Compound, System, Theory, Mean bond length from Ge to the ligand's carboxyl O [Å], Mean bond length from Ge to hydroxide [Å], Number of hydrogen bonds donated to the outer waters, Number of hydrogen bonds accepted from the outer waters
[Ge(C₂O₄)(OH)₄]²⁻(aq), "octahedral, singlet, ligand bound by 2 carboxyl O; ligand, in any protonation state: oxalate", B3LYP-D4/C-PCM with 12 explicit outer waters, 2.043, 1.862, 3, 8